Relaxed structures from a DFT study of COOH adsorbed on Mo(321) precovered with 5.4 I per nm²

They can include metastable forms and reference structures, such as a clean host or a free molecule. Learned potentials proposed many of the starting structures, and made any amorphous part.

A slab (CHI6Mo66O2), relaxed in rev-vdW-DF2 with the first 30 atoms held:
76
Lattice="9.9571 0 0 -1.9914 11.1768 0 0 0 25" pbc="T T F"
Mo 0 0 6
Mo 7.966 1.863 6
Mo 5.974 3.726 6
Mo 3.983 5.588 6
Mo 1.991 7.451 6
Mo 0 9.314 6
Mo 2.987 0.532 6.841
Mo 0.996 2.395 6.841
Mo 8.961 4.258 6.841
Mo 6.97 6.121 6.841
Mo 4.978 7.983 6.841
Mo 2.987 9.846 6.841
Mo 5.974 1.065 7.683
Mo 3.983 2.927 7.683
Mo 1.991 4.79 7.683
Mo 0 6.653 7.683
Mo 7.966 8.516 7.683
Mo 5.974 10.379 7.683
Mo 8.961 1.597 8.525
Mo 6.97 3.46 8.525
Mo 4.978 5.322 8.525
Mo 2.987 7.185 8.525
Mo 0.996 9.048 8.525
Mo -0.996 10.911 8.525
Mo 3.983 0.266 9.366
Mo 1.991 2.129 9.366
Mo 0 3.992 9.366
Mo 7.966 5.854 9.366
Mo 5.974 7.717 9.366
Mo 3.983 9.58 9.366
Mo 6.974 0.804 10.191
Mo 4.981 2.667 10.231
Mo 3.001 4.521 10.218
Mo 1.018 6.384 10.221
Mo -0.973 8.259 10.208
Mo 6.989 10.114 10.207
Mo 0.021 1.323 11.013
Mo 7.999 3.188 11.057
Mo 6.01 5.039 11.066
Mo 4.025 6.897 11.066
Mo 2.032 8.77 11.07
Mo 0.04 10.644 11.097
Mo -0.967 5.597 11.831
Mo 5.013 9.316 11.827
Mo 3.004 1.868 11.903
Mo 1.019 3.682 11.922
Mo 7.006 7.429 11.896
Mo 3.027 11.152 11.893
Mo 7.999 0.492 12.705
Mo 5.994 2.328 12.719
Mo 2.001 6.035 12.744
Mo 7.976 9.793 12.732
Mo 3.979 4.194 12.821
Mo 0.023 7.929 12.763
Mo 8.95 3.067 13.476
Mo 6.962 4.811 13.498
Mo 4.983 6.766 13.489
Mo 3.023 8.524 13.481
Mo 0.93 1.036 13.618
Mo 1.03 10.497 13.567
Mo -0.005 5.325 14.312
Mo 7.993 7.11 14.276
Mo 5.998 9.05 14.292
Mo 4.066 10.848 14.285
Mo 4.052 1.496 14.359
Mo 1.962 3.445 14.391
I 8.658 1.127 15.441
C 1.911 0.941 15.513
I 4.954 4.83 15.534
I 1.089 8.412 15.498
O 2.621 2.039 15.866
H -0.865 10.6 16.366
O 1.652 0.214 16.622
I 7.152 8.281 16.715
I 5.27 0.493 16.802
I 0.878 4.608 16.805

A slab (CHI6Mo66O2), relaxed in rev-vdW-DF2 with the first 30 atoms held:
76
Lattice="9.9571 0 0 -1.9914 11.1768 0 0 0 25" pbc="T T F"
Mo 0 0 6
Mo 7.966 1.863 6
Mo 5.974 3.726 6
Mo 3.983 5.588 6
Mo 1.991 7.451 6
Mo 0 9.314 6
Mo 2.987 0.532 6.841
Mo 0.996 2.395 6.841
Mo 8.961 4.258 6.841
Mo 6.97 6.121 6.841
Mo 4.978 7.983 6.841
Mo 2.987 9.846 6.841
Mo 5.974 1.065 7.683
Mo 3.983 2.927 7.683
Mo 1.991 4.79 7.683
Mo 0 6.653 7.683
Mo 7.966 8.516 7.683
Mo 5.974 10.379 7.683
Mo 8.961 1.597 8.525
Mo 6.97 3.46 8.525
Mo 4.978 5.322 8.525
Mo 2.987 7.185 8.525
Mo 0.996 9.048 8.525
Mo -0.996 10.911 8.525
Mo 3.983 0.266 9.366
Mo 1.991 2.129 9.366
Mo 0 3.992 9.366
Mo 7.966 5.854 9.366
Mo 5.974 7.717 9.366
Mo 3.983 9.58 9.366
Mo 6.973 0.801 10.226
Mo 4.997 2.665 10.228
Mo 3.017 4.514 10.239
Mo 1.013 6.371 10.213
Mo -0.973 8.246 10.209
Mo 6.982 10.117 10.204
Mo 0.013 1.313 10.996
Mo 0.029 10.633 11.026
Mo 8.001 3.185 11.066
Mo 6.022 5.04 11.07
Mo 4.019 6.909 11.066
Mo 2.044 8.757 11.074
Mo 6.992 7.451 11.812
Mo 3.008 1.846 11.91
Mo 0.992 3.699 11.924
Mo -0.971 5.586 11.927
Mo 5 9.306 11.926
Mo 3.014 11.158 11.874
Mo 8.033 0.533 12.736
Mo 0.013 7.977 12.721
Mo 7.986 9.822 12.743
Mo 6.038 2.348 12.772
Mo 3.987 4.189 12.753
Mo 1.986 6.066 12.77
Mo 1.05 1.004 13.5
Mo 9.054 2.925 13.49
Mo 6.957 4.873 13.5
Mo 4.984 6.668 13.476
Mo 3.002 8.549 13.548
Mo 1.006 10.357 13.483
Mo 4.014 1.527 14.299
Mo 7.919 7.232 14.289
Mo 6.079 8.991 14.27
Mo 3.964 10.923 14.314
Mo 1.899 3.463 14.366
Mo -0.033 5.416 14.358
C 1.728 1.093 15.505
I 3.108 5.91 15.497
I 5.947 3.133 15.611
O 2.669 1.987 15.871
I 2.034 9.663 16.049
I -0.342 3.415 16.295
H -1.442 11.011 16.294
O 1.283 0.427 16.581
I 5.781 10.462 16.574
I -0.817 7.13 16.688

A slab (CHI6Mo66O2), relaxed in rev-vdW-DF2 with the first 30 atoms held:
76
Lattice="9.9571 0 0 -1.9914 11.1768 0 0 0 25" pbc="T T F"
Mo 0 0 6
Mo 7.966 1.863 6
Mo 5.974 3.726 6
Mo 3.983 5.588 6
Mo 1.991 7.451 6
Mo 0 9.314 6
Mo 2.987 0.532 6.841
Mo 0.996 2.395 6.841
Mo 8.961 4.258 6.841
Mo 6.97 6.121 6.841
Mo 4.978 7.983 6.841
Mo 2.987 9.846 6.841
Mo 5.974 1.065 7.683
Mo 3.983 2.927 7.683
Mo 1.991 4.79 7.683
Mo 0 6.653 7.683
Mo 7.966 8.516 7.683
Mo 5.974 10.379 7.683
Mo 8.961 1.597 8.525
Mo 6.97 3.46 8.525
Mo 4.978 5.322 8.525
Mo 2.987 7.185 8.525
Mo 0.996 9.048 8.525
Mo -0.996 10.911 8.525
Mo 3.983 0.266 9.366
Mo 1.991 2.129 9.366
Mo 0 3.992 9.366
Mo 7.966 5.854 9.366
Mo 5.974 7.717 9.366
Mo 3.983 9.58 9.366
Mo 6.97 0.803 10.189
Mo 4.986 2.665 10.234
Mo 3.008 4.518 10.213
Mo 1.023 6.382 10.219
Mo -0.976 8.244 10.209
Mo 6.995 10.109 10.205
Mo 0.018 1.319 11.02
Mo 6.009 5.047 11.041
Mo 8.008 3.172 11.078
Mo 4.037 6.904 11.054
Mo 2.036 8.781 11.058
Mo 0.039 10.637 11.096
Mo 5.014 9.308 11.843
Mo 2.994 1.866 11.908
Mo 1.002 3.671 11.909
Mo -0.965 5.569 11.894
Mo 7.019 7.441 11.899
Mo 3.014 11.161 11.896
Mo 7.975 0.494 12.666
Mo 5.975 2.352 12.73
Mo 2.058 6.082 12.673
Mo 7.995 9.786 12.75
Mo 4.018 4.213 12.811
Mo 0.013 7.935 12.753
Mo 6.987 4.839 13.45
Mo 4.989 6.709 13.49
Mo 3.015 8.562 13.474
Mo 1.036 10.439 13.547
Mo 0.943 1.036 13.619
Mo 8.951 2.964 13.577
Mo 0.11 5.298 14.23
Mo 1.987 3.544 14.334
Mo 7.938 7.176 14.349
Mo 6.024 9.026 14.292
Mo 4.013 10.893 14.303
Mo 4.011 1.482 14.359
I 8.636 0.753 15.42
C 1.873 1.07 15.542
I 1.014 8.136 15.495
I 4.003 5.165 15.656
O 2.539 2.183 15.887
I 8.085 4.52 16.099
H -0.778 10.655 16.372
O 1.674 0.302 16.641
I 5.207 0.548 16.815
I 6.993 8.285 16.809

A slab (CHI6Mo66O2), relaxed in rev-vdW-DF2 with the first 30 atoms held:
76
Lattice="9.9571 0 0 -1.9914 11.1768 0 0 0 25" pbc="T T F"
Mo 0 0 6
Mo 7.966 1.863 6
Mo 5.974 3.726 6
Mo 3.983 5.588 6
Mo 1.991 7.451 6
Mo 0 9.314 6
Mo 2.987 0.532 6.841
Mo 0.996 2.395 6.841
Mo 8.961 4.258 6.841
Mo 6.97 6.121 6.841
Mo 4.978 7.983 6.841
Mo 2.987 9.846 6.841
Mo 5.974 1.065 7.683
Mo 3.983 2.927 7.683
Mo 1.991 4.79 7.683
Mo 0 6.653 7.683
Mo 7.966 8.516 7.683
Mo 5.974 10.379 7.683
Mo 8.961 1.597 8.525
Mo 6.97 3.46 8.525
Mo 4.978 5.322 8.525
Mo 2.987 7.185 8.525
Mo 0.996 9.048 8.525
Mo -0.996 10.911 8.525
Mo 3.983 0.266 9.366
Mo 1.991 2.129 9.366
Mo 0 3.992 9.366
Mo 7.966 5.854 9.366
Mo 5.974 7.717 9.366
Mo 3.983 9.58 9.366
Mo 6.974 0.806 10.216
Mo 4.996 2.655 10.217
Mo 3.012 4.526 10.221
Mo 1.011 6.382 10.21
Mo -0.978 8.251 10.209
Mo 6.995 10.113 10.21
Mo 0.039 1.306 11.049
Mo 4.028 6.903 11.047
Mo 8.008 3.178 11.08
Mo 6.028 5.034 11.052
Mo 2.037 8.761 11.073
Mo 0.045 10.632 11.057
Mo 4.989 0.006 11.934
Mo 3.009 1.863 11.877
Mo 1.008 3.7 11.919
Mo -0.969 5.592 11.885
Mo 7.016 7.446 11.886
Mo 4.985 9.303 11.868
Mo 7.992 0.476 12.721
Mo 4.02 4.203 12.716
Mo 1.996 6.049 12.747
Mo 0.05 7.947 12.745
Mo 7.967 9.786 12.731
Mo 5.995 2.35 12.798
Mo 4.984 6.65 13.445
Mo 0.983 1.001 13.477
Mo 9.006 2.987 13.475
Mo 6.957 4.846 13.491
Mo 3.019 8.568 13.488
Mo 0.96 10.448 13.489
Mo 2.066 3.387 14.309
Mo -0.108 5.364 14.312
Mo 7.974 7.128 14.337
Mo 5.947 9.083 14.291
Mo 3.949 10.788 14.346
Mo 3.877 1.68 14.42
I 8.978 0.349 15.498
I 3.216 5.84 15.454
I 6.174 3.173 15.605
I 0.33 8.568 15.569
C 2.937 11.152 16.265
O 3.992 0.825 16.41
I 0.304 3.804 16.606
I 6.582 7.711 16.71
O 3.242 10.426 17.353
H 2.639 10.702 18.085

A slab (CHI6Mo66O2), relaxed in rev-vdW-DF2 with the first 30 atoms held:
76
Lattice="9.9571 0 0 -1.9914 11.1768 0 0 0 25" pbc="T T F"
Mo 0 0 6
Mo 7.966 1.863 6
Mo 5.974 3.726 6
Mo 3.983 5.588 6
Mo 1.991 7.451 6
Mo 0 9.314 6
Mo 2.987 0.532 6.841
Mo 0.996 2.395 6.841
Mo 8.961 4.258 6.841
Mo 6.97 6.121 6.841
Mo 4.978 7.983 6.841
Mo 2.987 9.846 6.841
Mo 5.974 1.065 7.683
Mo 3.983 2.927 7.683
Mo 1.991 4.79 7.683
Mo 0 6.653 7.683
Mo 7.966 8.516 7.683
Mo 5.974 10.379 7.683
Mo 8.961 1.597 8.525
Mo 6.97 3.46 8.525
Mo 4.978 5.322 8.525
Mo 2.987 7.185 8.525
Mo 0.996 9.048 8.525
Mo -0.996 10.911 8.525
Mo 3.983 0.266 9.366
Mo 1.991 2.129 9.366
Mo 0 3.992 9.366
Mo 7.966 5.854 9.366
Mo 5.974 7.717 9.366
Mo 3.983 9.58 9.366
Mo 6.969 0.805 10.181
Mo 4.996 2.656 10.219
Mo 3.018 4.519 10.222
Mo 1.009 6.382 10.203
Mo -0.975 8.254 10.2
Mo 6.986 10.122 10.22
Mo 4.029 6.901 11.042
Mo 0.042 1.306 11.064
Mo 8.003 3.16 11.075
Mo 6.032 5.033 11.051
Mo 2.04 8.764 11.068
Mo 0.045 10.639 11.067
Mo 5.007 0.004 11.926
Mo 3.011 1.849 11.887
Mo 1.009 3.694 11.906
Mo -0.967 5.591 11.899
Mo 7.008 7.447 11.876
Mo 4.977 9.313 11.9
Mo 4.025 4.209 12.711
Mo 2 6.051 12.724
Mo 0.042 7.96 12.718
Mo 7.965 9.768 12.728
Mo 8.012 0.503 12.818
Mo 6.017 2.335 12.792
Mo 4.969 6.637 13.444
Mo 0.993 0.981 13.504
Mo 9.034 2.994 13.499
Mo 6.955 4.851 13.493
Mo 3.016 8.566 13.476
Mo 0.979 10.424 13.505
Mo 2.057 3.374 14.264
Mo -0.09 5.424 14.286
Mo 7.919 7.168 14.332
Mo 5.95 9.056 14.32
Mo 3.926 1.655 14.381
Mo 3.879 10.798 14.394
C 8.555 0.09 14.804
O 9.802 0.397 15.444
I 3.158 5.771 15.46
I 6.137 3.165 15.585
I 0.256 8.411 15.568
O 5.678 10.767 15.674
H -1.892 10.86 16.076
I 0.052 3.527 16.348
I 6.527 7.612 16.728
I 4.349 0.169 16.773
